DFT results

Compound; Symmetry; System; Method; Remark; Result
ScPt6Ag; P4/mmm; +1.6% biaxial strain in the (001) plane; DFT-HSE06; -; "DOS within ~0.2 eV of EF 0.790 states/eV per atom; total energy per atom referenced to zero strain 6.370 meV/atom; mean in-plane stress (negative in compression) 3.565 GPa"
AlTiZn; P6_3/mmc; -; DFT-HSE06; doubtful; DOS within ~0.2 eV of EF 0.207 states/eV per atom
U2BiN2; I4/mmm; -; DFT (LDA); -; "DOS within ~0.2 eV of EF 1.806 states/eV per atom; degree of spin polarisation around EF 96.29 %; largest local magnetic moment (spin contribution) 1.173 μ_B"
molybdenum phosphide (MoP); P6_3/mmc; biaxial ε∥ = -2%, (0001) plane; DFT-r2SCAN; -; "DOS within ~0.2 eV of EF 0.404 states/eV per atom; avg. Fermi velocity vF 6.216 10⁵ m/s; total energy per atom referenced to zero strain 13.59 meV/atom; mean in-plane stress (negative in compression) -7.526 GPa"
SrScAg2Ga2; P-3m1; +2.25% uniaxial strain along [0001]; TPSS; -; "DOS within ~0.2 eV of EF 0.537 states/eV per atom; total energy per atom referenced to zero strain 2.467 meV/atom; uniaxial tensile stress (negative in compression) 1.881 GPa"
NiAg2CuIn2; P3m1; -; HSE12s; -; DOS within ~0.2 eV of EF 0.252 states/eV per atom
VIn4; Im-3m; -; DFT (LDA); -; "DOS within ~0.2 eV of EF 0.888 states/eV per atom; degree of spin polarisation around EF -9.65 %; largest local magnetic moment (spin contribution) 0.318 μ_B"
CoPdTi6; I4/mmm; -; r2SCAN-L; -; DOS within ~0.2 eV of EF 1.206 states/eV per atom
AlCuNb; Imma; -; DFT-PBEsol; -; DOS within ~0.2 eV of EF 0.515 states/eV per atom
B2FeW2; P4/mbm; +1.5% axial strain along [001] at fixed cross-section; DFT-PBEsol; -; "DOS within ~0.2 eV of EF 0.518 states/eV per atom; degree of spin polarisation around EF -43.81 %; largest local magnetic moment (spin contribution) 1.532 μ_B; element-resolved orbital moment for the most magnetic element 0.108 μ_B; total energy per atom referenced to zero strain 3.663 meV/atom; uniaxial tensile stress (negative in compression) 7.474 GPa"
C3La2Mo2; C2/m; -; vdW-DF2; -; DOS within ~0.2 eV of EF 0.444 states/eV per atom
Au3Co2Ti3; P-62m; at 8 GPa; DFT-PBEsol; -; DOS within ~0.2 eV of EF 0.748 states/eV per atom